Calculated properties

We ran r2SCAN+rVV10 on MgCd2ZnTe4 in I-4 and found that its aa component of the lattice thermal conductivity tensor at 300 K (BTE with r2SCAN force constants) is 4.82 W/(m·K), its lattice thermal conductivity along the b axis at 300 K (BTE, r2SCAN) is 4.82 W/(m·K), its r2SCAN BTE lattice thermal conductivity along c at 300 K is 4.36 W/(m·K), its MFP below which phonons contribute 50% of κ_lat at 300 K (r²SCAN, BTE) is 196.7 nm, its isotopically pure average lattice thermal conductivity at 300 K (r2SCAN, BTE) is 4.73 W/(m·K) and its fractional four-phonon contribution to the inverse lifetime of heat-carrying phonons at 300 K from Boltzmann transport theory at the r2SCAN level is 21.2 %.